With hybrid DFT (HSE06), we obtain for TiVO4 in Pmn21 a net moment of 0.17 μB/atom.